Formula	Symmetry	System	Method	Result
GaAl3O6	No. 146	zinc at the gallium position (ZnGa), 1-in-4 replacement	PBEsol	net spin magnetisation per cell 1 μB; highest spin moment of any atom 0.112 μB
InGaSSe	No. 156	lead at the gallium position (PbGa) (next to 1 Ga and 3 S), 1-in-8 replacement	PBE+D3(BJ)	substitution energy 1.46 eV